According to HSE06-D3(BJ) on r2SCAN+rVV10 geometries, an antiparallel SnS2 homobilayer with the stacking sequence AbC AcB (under a vertical pressure of 8 GPa, sites lettered from the bottom, anions in capitals) (remark: not checked against measurements) has a potential step ΔV (upper minus lower vacuum) of 73.9 mV.
According to rev-vdW-DF2, a bilayer of MoSSe (Se-Mo-S from the bottom) on MoSSe (S-Mo-Se from the bottom) in AbA BcB stacking (sites lettered from the bottom, anions in capitals) (remark: not checked against measurements) has a potential step ΔV (upper minus lower vacuum) of -40.1 mV, a wavenumber of the rigid-layer shear mode of 18.8 cm-1, a rigid-layer breathing mode frequency of 31.9 cm-1, a VB1–VB2 splitting at K of 47 meV and an atom-averaged electrostatic potential of the upper layer minus that of the lower layer of -37.1 mV.
According to optB86b-vdW, a parallel bilayer of CdI2-type ZnCl2 on H-MoTe2 in AbA AbC stacking (sites lettered from the bottom, anions in capitals, strained to a common lattice) (remark: not checked against measurements) has a potential step ΔV (upper minus lower vacuum) of 82.3 mV.
At the rev-vdW-DF2 level, a parallel bilayer of GaSe-type AlS on H-MoTe2 in AbA AbbA stacking (sites lettered from the bottom, anions in capitals, strained to a common lattice) (remark: not checked against measurements) shows a potential step ΔV (upper minus lower vacuum) of 27.0 mV.
According to rev-vdW-DF2, a bilayer of α-In2Se3-type Ga2Se3 (fourfold side up) on α-In2Se3-type Ga2Se3 (fourfold side down) in AbBcA BaCcB stacking (sites lettered from the bottom, anions in capitals) (remark: not checked against measurements) has a potential step ΔV (upper minus lower vacuum) of 54.2 mV, a wavenumber of the rigid-layer shear mode of 13.2 cm-1, a rigid-layer breathing mode frequency of 22.8 cm-1 and an atom-averaged electrostatic potential of the upper layer minus that of the lower layer of 51.6 mV.
According to rev-vdW-DF2, a bilayer of α-In2Se3-type In2S3 (fourfold side down) in AbBcA AbBcA stacking (sites lettered from the bottom, anions in capitals) (remark: not checked against measurements; rough, as the gap is nearly or fully closed; a layer's own planes slip at some shifts, so it may keep its form only by symmetry) has a potential step ΔV (upper minus lower vacuum) of -2525.1 mV.
According to HSE06-D3(BJ) on r2SCAN+rVV10 geometries, a 5-layer stack of BN in Ab Bc Cb Ba Ac stacking (sites lettered from the bottom, anions in capitals) (remark: not checked against measurements) has a potential step ΔV (upper minus lower vacuum) of 346.3 mV and a 2D polarization Pz (+z upward, normal to the layers) of 3.066 pC/m.
At the HSE06-D3(BJ) on r2SCAN+rVV10 geometries level, a bilayer of WSSe (S-W-Se from the bottom) on MoSe2 in AbA AbA stacking (sites lettered from the bottom, anions in capitals, strained to a common lattice) (remark: not checked against measurements) shows a potential step ΔV (upper minus lower vacuum) of 724.0 mV.
At the HSE06-D3(BJ) on r2SCAN+rVV10 geometries level, 4-layer WSe2 with AbA BcB AbA BcB stacking (sites lettered from the bottom, anions in capitals) (remark: not checked against measurements) shows a potential step ΔV (upper minus lower vacuum) of -44.2 mV and a 2D polarization Pz (+z upward, normal to the layers) of -0.391 pC/m.
According to optB86b-vdW, an antiparallel bilayer of SnS2 on GaS in AbbA AcB stacking (sites lettered from the bottom, anions in capitals, strained to a common lattice) (remark: not checked against measurements) has a potential step ΔV (upper minus lower vacuum) of -26.7 mV.
According to HSE06-D3(BJ) on r2SCAN+rVV10 geometries, a 5-layer stack of WS2 in AbA CaC AbA BcB CaC stacking (sites lettered from the bottom, anions in capitals) (remark: not checked against measurements) has a potential step ΔV (upper minus lower vacuum) of -99.2 mV and a 2D polarization Pz (+z upward, normal to the layers) of -0.878 pC/m.
At the HSE06-D3(BJ) on r2SCAN+rVV10 geometries level, a 3-layer stack of H-MoTe2 in AbA BcB AbA stacking (sites lettered from the bottom, anions in capitals) (remark: not checked against measurements) shows a potential step ΔV (upper minus lower vacuum) of 0.0 mV and a 2D polarization Pz (+z upward, normal to the layers) of 0.000 pC/m.